Calculated properties

PBE0@PBE run on inverse perovskite LiBaF3, at 6 GPa finished: theoretical band gap = 9.76 eV; vs measured: LiBaF3 (Pm-3m) at ambient pressure: band gap 9.8 eV
HSE06@PBE run on GaBAsSb in R3m, rhombohedral, +2.4% equibiaxial strain in (0001) finished: theoretical band gap = 1.13 eV
HSE06@PBE run on Cd2ZnS3 in Imm2, orthorhombic finished: theoretical band gap = 2.32 eV
DFT-PBE run on MgHgSe2 in R3m, rhombohedral finished: lowest ω_opt(Γ) (< 0 if imaginary) = 33.15 cm^-1